Q: What does HISS give for V_O with added N near the a-SiO₂/a-InGaZnO₄ interface (2.2 Å into the amorphous InGaZnO4 from interface 2) (remark: one site in one model; not checked against measurements)?
A: The binding energy (positive if bound) relative to a free N atom (charge 0 before and after) is 4.46 eV and the binding energy (positive if bound) relative to a free N atom (Fermi level at the CBM of amorphous InGaZnO4) is 5.20 eV.